Mn4FeNi in No. 123 | r²SCAN, from the Fermi surface | average plasma frequency 3.66 eV